Simulation summary

We ran r²SCAN on Cu at a (11-23)[1-100] STGB in hcp Ru (GB solute coverage = 1.21 atoms nm⁻²) (remark: this method missed its lab check) and found that its impurity segregation energy at its preferred segregation site, relative to its preferred site in bulk ruthenium (negative if bound) is -0.69 eV.